Computed values

| Compound | Symmetry | System | Functional | Volume per atom [Å³/atom] |
|---|---|---|---|---|
| monoclinic PtNb2Te6 | C2/m, monoclinic | - | vdW-DF-cx | 26.1 |
| trigonal Al14Co28Si28S | P3, trigonal | no spin | r²SCAN | 12.0 |
| Ti3Co2 | P4/mmm | - | r²SCAN | 14.1 |
| triclinic Sn2Te5 | P1, triclinic | - | r2SCAN+rVV10 | 33.6 |